Computed values

| crystal | symmetry | functional | Re(ε) at 633 nm | ε″(633 nm) |
|---|---|---|---|---|
| CuYSi | P6_3/mmc | r2SCAN | -7.7 | 12 |
| BiGaIn4 | P4/mmm | r2SCAN | -34 | 17 |
| AlZn2Pt3Zr3 | Amm2 | r2SCAN | 5.2 | 28 |
| AlAuAgSc | F-43m | r2SCAN | -2.6 | 18 |
| Ga12MgSc3 | P4/mmm | r2SCAN | -19 | 37 |
| Ga2InSr2 | C2/m | r2SCAN | 3.1 | 23 |
| AlGa3Ti2 | Cmmm | r2SCAN | 7.4 | 22 |
| HfNiPdZn | F-43m | r2SCAN | -0.25 | 9.1 |
| ZnZr2Se4 | Fd-3m | r2SCAN | 5.3 | 0.58 |
| AuCu3-type In3U | - | r2SCAN | -7.4 | 34 |
| Sb | Pmma | r2SCAN+rVV10 | -37 | 28 |
| Al2InAuBa | I4mm | r2SCAN | -5.3 | 22 |
| AgPt3Ni2 | P-3m1 | r2SCAN | -13 | 18 |
| AlCr2C | R3m | r2SCAN | 7.0 | 19 |
| Y8Ge3TeSe4 | R-3m | r2SCAN+rVV10 | 5.5 | 9.7 |
| AgRh3Mg4 | I4/mmm | r2SCAN | -8.8 | 16 |
| CuNi2Co | P4/mmm | r2SCAN | -16 | 19 |
| In8IrLa2 | P4/mmm | r2SCAN | -7.5 | 26 |
| Rh6ScGeP3 | P-6 | r2SCAN | 8.9 | 22 |
| BaAl2Ge2 | I4/mmm | r2SCAN | 20 | 7.2 |
| BiY6As2Se3 | C2/m | r2SCAN+rVV10 | 4.4 | 3.5 |
| Rh2GeBi | Pmc21 | r2SCAN | 4.1 | 25 |
| Y5ZnS4 | I4/m | r2SCAN | -4.1 | 10 |
| ThSiS | I4/mmm | r2SCAN | 8.1 | 9.0 |
| Sn4Pt4La3 | Immm | r2SCAN | 1.1 | 11 |
| Pd2RhTi2 | Cmcm | r2SCAN | 16 | 17 |
| RuCa2Si2 | C2/m | r2SCAN | 3.1 | 13 |
| CuPd2 | P6_3/mmc | r2SCAN | -7.8 | 19 |
| Sn4PtIr3Ca2 | P-4m2 | r2SCAN | -6.9 | 13 |
| Pd2Mg3Sc3 | P-62m | r2SCAN | -10 | 14 |
| Al9Fe4ErSi6 | P4_2/nmc | r2SCAN | 21 | 28 |
| Pd4La2As3Te | P-4m2 | r2SCAN | 1.5 | 15 |